DFT results

* wurtzite ZnO (space group P6_3mc), vacant zinc site, charge 0, spin 1, about Cs symmetry, nucleus: Zn with 4 O at 1.94 to 2.00 Å, 2.0 Å from the atom with the most spin, mean of 2 alike, the higher in isotropic coupling's size of 2 such: DD-PBE0 on HSE06 geometries (remark: the isotropic part lacks core polarization) isotropic ⁶⁷Zn hyperfine coupling a -9.85 MHz, axial ⁶⁷Zn hyperfine coupling b (A∥ = a + 2b) -0.99 MHz
* InGaZnO4 (space group P2/m), nitrogen–lithium defect pair (N_O–Li_Zn), Ga and Zn ordered in rows, charge +3, spin 1/2, on the O site with 2 Ga and 2 Zn at a mean 1.99 Å, about C1 symmetry, nucleus: Zn with 4 O at 1.93 to 2.16 Å, 3.01 Å from the atom with the most spin: r²SCAN on HSE06 geometries (remark: the isotropic part lacks core polarization) isotropic ⁶⁷Zn hyperfine coupling a -1.02 MHz, axial ⁶⁷Zn hyperfine coupling b (A∥ = a + 2b) 0.30 MHz